Calculated properties

Compound, Symmetry, System, Theory, Result
CaLaGe3, Cmcm, (150) surface, r²SCAN, work function 3.05 eV
Sr2BiI, "C2/c, monoclinic", -, HSE06, calculated least direct gap 1.51 eV; calculated band gap with spin-orbit coupling 1.11 eV
Hf3GeSi5, "Cmcm, orthorhombic", -, r²SCAN, net magnetic moment 0.00 μB per atom
Ga2O3, Pnma, -, PBEsol, net magnetic moment 0.00 μB per atom
BeRh2O4, "Pnma, orthorhombic", "ion: Cu, by: interstitial, directions: 1", a learned potential (on structures that it relaxed and DFT didn't), "migration barrier for interstitial Cu along the easiest path, by a learned potential 1.36 eV"
Sr5Pt2Cu2Sb4Cl2, R-3m, -, r²SCAN+rVV10, density 6.29 g/cm³; cohesive energy 4.26 eV/atom; states at Fermi level 0.323 per eV per atom
Hg3Cd4O6(OH)Cl, C2/m, -, r²SCAN+rVV10, formation energy -0.98 eV per atom
CaCuBi, "P63/mmc, hexagonal", -, r²SCAN+rVV10, density 7.10 g/cm³; cohesive energy 3.54 eV/atom; states at Fermi level 0.03 per eV per atom
Mg3Se2S, "P63/mmc, hexagonal", -, r²SCAN, bulk modulus 70 GPa
K3Ga3As4O12, "I-43d, cubic", -, HSE06, calculated band gap 5.45 eV
Ge5TeS9, P-4, -, r²SCAN, bulk modulus 23 GPa
Mo2Zn3Ga, "P4132, cubic", -, r²SCAN, shear modulus 102 GPa; Young's modulus 258 GPa
NiIrGe2, "C2/m, monoclinic", -, r²SCAN, formation energy -0.27 eV per atom
La4Zn3O9, Cc, -, r²SCAN+U, calculated least direct gap 1.73 eV
ordered BeTe0.25S0.75, "Pmc21, orthorhombic", -, HSE06, volume 16.1 Å³ per atom
SrLaMgFeO6, "P21/m, monoclinic", -, HSE06, calculated band gap 2.24 eV
ScHf3C4, P21/m, -, r²SCAN, density 10.14 g/cm³; energy above competing phases 15 meV/atom; cohesive energy 7.65 eV/atom; states at Fermi level 0.19 per eV per atom
MgSnS2, "Pnma, orthorhombic", -, HSE06+D3, formation energy -1.02 eV per atom
GeSi2N4, "P21/m, monoclinic", -, r²SCAN, calculated least direct gap 4.42 eV
AlB, R3m, -, "RPA on RPBE's orbitals, for r²SCAN+rVV10's lowest face", surface energy by the RPA 0.84 J/m²
SrCa15LaCu31O64, "P1, triclinic", -, r²SCAN+U, density 5.07 g/cm³; energy above competing phases 22 meV/atom
Ni4PtB2S, "I4/mcm, tetragonal", -, r²SCAN, net magnetic moment 0.00 μB per atom
SrCaN, "P3m1, trigonal", "(0001) surface plane, another cut", r²SCAN+rVV10, surface energy 0.53 J/m²
arsenopyrite-type IrN2, -, -, r²SCAN+rVV10, net magnetic moment 0.00 μB per atom